Computed values

Within SevenNet-l3i5 (machine-learned potential), a neutral La vacancy in LaPd2Ga3 in P6/mmm (36-atom cell, from the pure elements) is found to have a formation energy of 3.33 eV.

A neutral Ta monovacancy (V_Ta) in Ta2NbIr in Fm-3m, No. 225 (32-atom cell, from the pure elements) was studied in r2SCAN+rVV10 (remark: doubtful: it includes the strain energy of another functional's geometry), where its formation energy equals 3.75 eV.

Within PBE, a neutral O monovacancy (V_O) (next to 1 Ge) in HfZrSiGeO8 in I-4m2, No. 119 (36-atom cell, from the pure elements) (remark: doubtful: it includes the strain energy of another functional's geometry) is found to have a formation energy of 3.34 eV.

Within MACE-MPA-0+D3(BJ) (machine-learned potential), a neutral K vacancy in KRbSn2O3 in R-3m (28-atom cell, from the pure elements) is found to have a formation energy of 2.14 eV.

A neutral O monovacancy (V_O) in delafossite AgInO2 (28-atom cell, from the pure elements) was studied in r2SCAN+D3(BJ) (remark: doubtful: it includes the strain energy of another functional's geometry), where its formation energy equals 3.75 eV.

A neutral Pd vacancy (V_Pd) in Pd in Fm-3m, No. 225 (27-atom cell, from the pure elements) was studied in GFN1-xTB (tight binding), where its formation energy equals 0.87 eV. When Pd (fcc, Fm-3m) is measured, the vacancy formation energy is 1.85 eV.

A neutral In monovacancy (V_In) (next to 3 As and 1 P) in In3PAs2 in P3m1, No. 156 (24-atom cell, from the pure elements) was studied in PBE (remark: doubtful), where its formation energy equals 3.25 eV.

Within PBEsol, a neutral Y monovacancy (V_Y) in YSc in P-6m2, No. 187 (under -2.4% of biaxial strain in the (0001) plane, 36-atom cell, Y-rich) is found to have a formation energy of 1.71 eV.

Within PBE, a neutral Al monovacancy (V_Al) (3-fold site) in Al2CS in R3m, No. 160 (under -2% of biaxial strain in the (0001) plane (on the ordered crystal's own axes), 28-atom cell, from the pure elements) is found to have a formation energy of 5.86 eV.

Within PBE, a neutral Ga vacancy in Sc2InGaO6 in R3 (40-atom cell, from the pure elements) (remark: doubtful: it includes the strain energy of another functional's geometry) is found to have a formation energy of 9.00 eV.

The neutral Nb self-interstitial (Nb_i) in Nb in I4/mmm, No. 139 (under +1.5% of biaxial strain in the (001) plane, 32-atom cell, from the pure elements) was studied in EAM (force field), where its formation energy equals 4.57 eV.

Within MACE-MPA-0 (machine-learned potential), a neutral Ga monovacancy (V_Ga) in TbYGa4 in P6/mmm, No. 191 (24-atom cell, from the pure elements) is found to have a formation energy of 1.42 eV.

A neutral Sb-on-Se antisite in BiSbSeTe2 in R3m (35-atom cell, from the pure elements) was studied in PET-OMAD-S+D3(BJ) (machine-learned potential), where its formation energy equals 0.58 eV.

A neutral interstitial Cu atom (Cu_i) in Hf3S4Se2 in P-3m1, No. 164 (36-atom cell, from the pure elements) was studied in PBE+D3(BJ), where its formation energy equals 0.33 eV.

A neutral Sc monovacancy (V_Sc) in Y2Sc2AlN5 in R-3m, No. 166 (30-atom cell, from the pure elements) was studied in PBEsol, where its formation energy equals 9.90 eV.

A neutral Ir monovacancy (V_Ir) in rutile-type IrO2 (24-atom cell, O-rich) was studied in PBE (remark: doubtful: it includes the strain energy of another functional's geometry), where its formation energy equals 0.01 eV.

A neutral In-on-Ga antisite (site 2 of 2) in InGa5As6 in P31m (36-atom cell, from the pure elements) was studied in PW91 (remark: doubtful: it includes the strain energy of another functional's geometry), where its formation energy equals 0.69 eV.

A neutral Co monovacancy (V_Co) (next to 6 Co, 1 Ge and 6 Si) in ordered CoGe0.25Si0.75 in R3, No. 146 (32-atom cell, from the pure elements) was studied in PET-OMat-S (machine-learned potential), where its formation energy equals 1.39 eV.

A neutral Ag monovacancy (V_Ag) in W3Ag in P2/m, No. 10 (24-atom cell, Ag-rich) was studied in PBE, where its formation energy equals 0.88 eV.

Within PBE, a neutral Ta-on-Cr antisite in CrTaO4 in Cmmm (under -3% of biaxial strain in the (001) plane ({001} on the underlying tetragonal axes), 24-atom cell, from the pure elements) is found to have a formation energy of -0.57 eV.

A neutral C vacancy (site 2 of 2) in graphite (C) in P63/mmc (48-atom cell, from the pure elements) was studied in AIREBO (force field) (remark: doubtful: it includes the strain energy of another functional's geometry), where its formation energy equals 7.91 eV.

Within PET-MAD-S 1.6 (machine-learned potential), the neutral In self-interstitial (In_i) in InGa2As3 in P3m1, No. 156 (24-atom cell, from the pure elements) is found to have a formation energy of 2.62 eV.

Within AM05, a neutral S monovacancy (V_S) in a sheet of WSSe (36-atom cell, from the pure elements) (remark: doubtful: it includes the strain energy of another functional's geometry) is found to have a formation energy of 3.56 eV.

A neutral Ru monovacancy (V_Ru) in FeSi-type RuSi in P213, No. 198 (32-atom cell, Si-rich) was studied in SevenNet-0 (machine-learned potential), where its formation energy equals -0.17 eV.

Neutral antisite As on the Nb sublattice (As_Nb) (next to 2 As and 4 P) in TaNbAsP in Cm, No. 8 (36-atom cell, from the pure elements) was studied in PBE (remark: doubtful: it includes the strain energy of another functional's geometry), where its formation energy equals 4.28 eV.

Within PBE, the neutral O self-interstitial (O_i) in HfZrSi2O8 in Pm, No. 6 (24-atom cell, from the pure elements) is found to have a formation energy of 1.54 eV.

Within PBE, a neutral Ti vacancy (site 1 of 2) in Ti3GeO8 in P2/m (48-atom cell, from the pure elements) is found to have a formation energy of 14.20 eV.

Within PET-OMAD-S (machine-learned potential), a neutral As vacancy (next to 4 Ga) in Ga4AlAs5 in I-4 (30-atom cell, from the pure elements) is found to have a formation energy of 3.02 eV.

Within PET-MAD-S 1.6 (machine-learned potential), a neutral Hg monovacancy (V_Hg) (site 2 of 2) in ordered Cd0.5Hg0.5Te in R3m, No. 160 (32-atom cell, from the pure elements) is found to have a formation energy of 1.55 eV.

A neutral Si monovacancy (V_Si) in NaAlSi in P4/nmm, No. 129 (under +0.75% of biaxial strain in the (001) plane, 24-atom cell, from the pure elements) was studied in PBEsol, where its formation energy equals 1.18 eV.

A neutral Ta-on-Hf antisite in Hf2Ta3C5 in C2/m (30-atom cell, from the pure elements) was studied in PBEsol, where its formation energy equals 0.82 eV.

Neutral antisite Si on the Ge sublattice (Si_Ge) (site 7 of 7) in ordered Si0.125Ge0.875 in P3m1, No. 156 (32-atom cell, Ge-rich) was studied in SevenNet-l3i5 (machine-learned potential), where its formation energy equals -0.13 eV.